Computed values

formula  space group  system  theory  remark  result
Li2HfTeO6  R3  N substituting for O (4-fold site), 1 in 24  DFT (r2SCAN)  -  net magnetic moment of the simulation cell (spin only) 1 Bohr magnetons; largest local spin magnetic moment μ_spin 0.703 Bohr magnetons
Ga6Al2NP7  Pm  neutral Ga vacancy (site 4 of 6), 32-atom cell  DFT-PBEsol  doubtful  net magnetic moment of the simulation cell (spin only) 1.05 Bohr magnetons
monoclinic ordered CdS0.5Te0.5  Pm  point defect Ag_Cd (site 4 of 6), 1 in 12  DFT (r2SCAN)  doubtful: the moment doesn't fit the electron count, so bands are partly filled on this k-mesh  net magnetic moment of the simulation cell (spin only) 0.555 Bohr magnetons; largest local spin magnetic moment μ_spin 0.090 Bohr magnetons
RuI3  P-31m  Sn substituting for Ru, 1 in 6  hybrid DFT (HSE06)  -  net magnetic moment of the simulation cell (spin only) 4 Bohr magnetons; largest local spin magnetic moment μ_spin 1.299 Bohr magnetons
cubic AuScBa2O6  Fm-3m  point defect N_O, 1 in 24  mBEEF  -  net magnetic moment of the simulation cell (spin only) 1 Bohr magnetons; largest local spin magnetic moment μ_spin 0.615 Bohr magnetons
LaNbO4  I41/a  Re substituting for Nb, 1 in 8  SCAN+rVV10  -  net magnetic moment of the simulation cell (spin only) 2.001 Bohr magnetons; largest local spin magnetic moment μ_spin 1.430 Bohr magnetons
orthorhombic Al2BaS2Se2  Cccm  point defect P_S, 1 in 8  PBEsol+D3  -  net magnetic moment of the simulation cell (spin only) 1 Bohr magnetons; largest local spin magnetic moment μ_spin 0.627 Bohr magnetons
gurimite (barium orthovanadate)  -  point defect P_O (5-fold site), 12.5% P  rMS-RPBEl  -  net magnetic moment of the simulation cell (spin only) 1 Bohr magnetons; largest local spin magnetic moment μ_spin 0.344 Bohr magnetons
SnSb2Te4  R-3m  Re substituting for Sn, 1 in 4  optB86b-vdW  -  net magnetic moment of the simulation cell (spin only) 1.004 Bohr magnetons; largest local spin magnetic moment μ_spin 0.631 Bohr magnetons
wurtzite-stannite MnCu2GeS4  -  point defect V_S[0] (site 3 of 3), 32-atom cell  DFT-PBEsol  -  net magnetic moment of the simulation cell (spin only) 20 Bohr magnetons; largest local spin magnetic moment μ_spin 4.077 Bohr magnetons
monoclinic InTeI  C2/m  point defect Te_I[0], 36-atom cell  r²SCAN+D3(BJ)  -  net magnetic moment of the simulation cell (spin only) 1 Bohr magnetons; largest local spin magnetic moment μ_spin 0.497 Bohr magnetons
FeSO4F  C2/c  N substituting for O (site 1 of 2), 1 in 16  DFT (r2SCAN)  not the ground state  net magnetic moment of the simulation cell (spin only) 19 Bohr magnetons; largest local spin magnetic moment μ_spin 4.130 Bohr magnetons
rhombohedral RhTe6Br3  R-3c  point defect S_Br, 1 in 12  r²SCAN+D3(BJ)  -  net magnetic moment of the simulation cell (spin only) 1 Bohr magnetons; largest local spin magnetic moment μ_spin 0.121 Bohr magnetons
tetragonal STO  I4/mcm  point defect Gd_Ti, 1 in 8  TASK  -  net magnetic moment of the simulation cell (spin only) 6 Bohr magnetons; largest local spin magnetic moment μ_spin 6.611 Bohr magnetons
orthorhombic ordered Mg0.25Zn0.75O  Cmcm  point defect Cu_Mg, 1 in 4  r²SCAN+D4  -  net magnetic moment of the simulation cell (spin only) 1 Bohr magnetons; largest local spin magnetic moment μ_spin 0.667 Bohr magnetons
trigonal GeSi5C5Sn  P3  point defect B_C (site 2 of 3), 1 in 30  DFT (r2SCAN)  doubtful: the moment doesn't fit the electron count, so bands are partly filled on this k-mesh  net magnetic moment of the simulation cell (spin only) 0.556 Bohr magnetons; largest local spin magnetic moment μ_spin 0.084 Bohr magnetons